Computed values

compound, space group, theory, result
Ge4Pd4Sr3, "Immm, #71", r²SCAN, elastic modulus c44 32.8 GPa; elastic modulus c55 34.5 GPa; elastic modulus c66 26.9 GPa
γ-Si3N4, Fd-3m, r²SCAN, elastic modulus c11 565 GPa; elastic modulus c12 200 GPa; elastic modulus c44 359 GPa
PSSe3Y, "P-1, #2", r2SCAN+rVV10, elastic modulus c44 6.7 GPa; elastic modulus c55 9.9 GPa; elastic modulus c66 15.9 GPa; elastic modulus c14 4.0 GPa; elastic modulus c15 -5.4 GPa; elastic modulus c16 -11.4 GPa
C14H14CoN2O4, "P-1, #2", r2SCAN+rVV10, elastic modulus c24 9.7 GPa; elastic modulus c25 -4.0 GPa; elastic modulus c26 5.0 GPa; elastic modulus c34 33.5 GPa; elastic modulus c35 -21.3 GPa; elastic modulus c36 -12.9 GPa
MgRuPdSn, F-43m, r²SCAN, elastic modulus c11 192 GPa; elastic modulus c12 133 GPa; elastic modulus c44 91.5 GPa
Sc3Ir7Si4, C2/m, r²SCAN, elastic modulus c44 96.6 GPa; elastic modulus c55 108 GPa; elastic modulus c66 139 GPa; elastic modulus c15 -13.7 GPa; elastic modulus c25 10.2 GPa; elastic modulus c35 14.8 GPa
B2Cs2LaLiO6, "Pbcm, #57", r²SCAN, elastic modulus c11 84.4 GPa; elastic modulus c12 32.8 GPa; elastic modulus c13 38.9 GPa; elastic modulus c22 94.8 GPa; elastic modulus c23 34.4 GPa; elastic modulus c33 111 GPa
Ge2Rh3SiTi3, "P-62m, #189", r²SCAN, elastic modulus c11 311 GPa; elastic modulus c12 138 GPa; elastic modulus c13 154 GPa; elastic modulus c33 255 GPa; elastic modulus c44 89.4 GPa
MoO6Sb2, "P-1, #2", r²SCAN, elastic modulus c24 3.6 GPa; elastic modulus c25 0.3 GPa; elastic modulus c26 8.9 GPa; elastic modulus c34 -5.8 GPa; elastic modulus c35 -1.8 GPa; elastic modulus c36 -9.9 GPa
LaNiCu, Pmma, r²SCAN, elastic modulus c44 14.9 GPa; elastic modulus c55 14.8 GPa; elastic modulus c66 17.6 GPa
ScZrP, P-62m, r²SCAN, elastic modulus c11 233 GPa; elastic modulus c12 66.3 GPa; elastic modulus c13 82.8 GPa; elastic modulus c33 218 GPa; elastic modulus c44 104 GPa
AgMnO3, "Im-3, #204", r2SCAN+U, elastic modulus c11 287 GPa; elastic modulus c12 144 GPa; elastic modulus c44 87.1 GPa
CoMnCrO4, P4122, r2SCAN+U, elastic modulus c11 312 GPa; elastic modulus c12 99.7 GPa; elastic modulus c13 144 GPa; elastic modulus c33 248 GPa; elastic modulus c44 87.4 GPa; elastic modulus c66 39.3 GPa
GaRh2, "Pnma, #62", r²SCAN, elastic modulus c11 349 GPa; elastic modulus c12 167 GPa; elastic modulus c13 145 GPa; elastic modulus c22 336 GPa; elastic modulus c23 185 GPa; elastic modulus c33 354 GPa
AlAu3V12, "Pmmm, #47", r²SCAN, elastic modulus c44 63.0 GPa; elastic modulus c55 62.9 GPa; elastic modulus c66 64.0 GPa
BaPdSb, "I4_1md, #109", r2SCAN+rVV10, elastic modulus c11 85.4 GPa; elastic modulus c12 37.8 GPa; elastic modulus c13 49.1 GPa; elastic modulus c33 109 GPa; elastic modulus c44 24.5 GPa; elastic modulus c66 28.1 GPa